Simulation summary

amorphous InGaZnO4 of low density (4.75 g/cm³), O atom (neighbours Ga at 1.83 Å (which has 4 O), Zn at 1.90 Å (4 O), Ga at 1.96 Å (3 O); 2.8 Å from the defect) at interstitial H (charge -1; as H on metal; nearest metals Ga at 1.5 Å, Ga at 3.6 Å, Ga at 3.6 Å and Zn at 3.9 Å) by DFT-r2SCAN (remark: not checked against measurements; a learned potential made the glass; usually not the lowest form at this charge; without the cell's charged background, about 0.2 eV higher per unit of positive charge; with the core hole its sign may differ) => initial-state oxygen 1s core-electron binding energy minus its mean value in the film without defects 0.57 eV, initial-state O 1s core-level binding energy shift relative to the same atom in the defect-free structure -0.68 eV